DFT results

* sphalerite-type cadmium telluride, Ru replacing Cd, net spin 3 μB at charge +1 and 4 μB at charge 0, in a metastable form at charge +1: HISS + one-dimensional multiphonon theory with HSE06 coupling (remark: a lower electronic state was found; one charge would lose its carrier to a band; from an extrapolated curve; such values missed their lab check badly, and real capture can be far faster) σp (direct multiphonon, 300 K, q = 0) 2.4e-15 cm²